Simulation summary

| formula | system | functional | remark | result |
|---|---|---|---|---|
| Cl/Ge(001)-(2×1) | reaction Ge2H6(g) + Cl* → GeH3* + GeH3Cl(g) (exchange with a surface group; the two bonds swap partners) at a surface Ge atom, 2.56 nm² slab cell | rev-vdW-DF2//r2SCAN+rVV10 | not checked against measurements; a higher saddle may lie on the way; the saddle covers only a later part of the step | activation energy from the adsorbed state 1.78 eV; apparent barrier referenced to separated reactants 1.55 eV; overall energy barrier including desorption (largest rise from any state to a later one) 1.78 eV |
| β-Si$_3$N$_4$(10$\bar{1}$0) with surface group densities of 4.5 nm⁻² for NH$_2$ and 4.5 nm⁻² for NH | etch step (*N)3Si(NH2) + HF(g) → (*N)2SiF(NH2) + *NH (HF breaking the Si-N back bond), periodic slab with a lateral area of 1.32 nm² | HSE06-D3(BJ)//r2SCAN+rVV10 | r2SCAN+rVV10 missed its lab check on barriers; a higher saddle may lie on the way | activation energy from the adsorbed state 1.82 eV; ΔE‡ measured from the separated reactants 0.99 eV; ΔE‡_rev 1.37 eV |
| a-SiO$_2$ with an areal fluorine density of 4.1×10¹⁴ cm⁻² | etch step (*O)3SiF + Cl(g) → (*O)2SiClF + *O• (Cl• breaking the Si-O back bond, from the Si side), initial Si site coordination: 1 F at 1.56 Å + 3 O at 1.61/1.62/1.63 Å, A$_{cell}$ = 1.45 nm² | HSE06-D3(BJ)//r2SCAN+rVV10 with a ωB97M-V cluster correction | r2SCAN+rVV10 missed its lab check on barriers; one patch of a glass that a learned potential made; one site of one small amorphous model; semilocal DFT tends to lower or remove radicals' barriers; the surface is metastable, as it has a lower form | activation energy from the adsorbed state 1.37 eV; reverse activation barrier relative to an intermediate 0.50 eV; highest overall barrier between any state and a later state on the energy profile 1.87 eV |
| H/Si(110) at a coverage of one H on every top-layer Si atom | etch step (*Si)(*SiH)2Si• + CH3Cl(g) → (*Si)(*SiH)2SiCl + CH3(g) (the dangling bond taking Cl from CH3Cl), periodic slab with a lateral area of 1.25 nm² | HSE06-D3(BJ)//r2SCAN+rVV10 with a CCSD(T) cluster correction | this method missed its lab check on barriers; semilocal DFT tends to lower or remove radicals' barriers | activation energy from the adsorbed state 0.54 eV; ΔE‡ measured from the separated reactants 0.32 eV; reverse barrier from the adsorbed products 0.98 eV; overall energy barrier (largest increase from any state to a subsequent one, including desorption) 0.54 eV |
| fluorinated α-Al2O3(0001), with 10.2 F per nm² | ligand transfer F* + AlCl2(CH3) → Cl* + AlFCl(CH3), which hands Cl to a top Al atom (originally bonded to 2 O and 2 F), 1.37 nm² cell | HSE06-D3(BJ)//r2SCAN+rVV10 | r2SCAN+rVV10 missed its lab check on barriers; a higher saddle may lie on the way; a lower path may exist; the starting site has a lower form | activation energy from the adsorbed state 0.67 eV; energy of the TS referenced to the separated reactants -1.02 eV; reverse barrier from the adsorbed products 0.38 eV |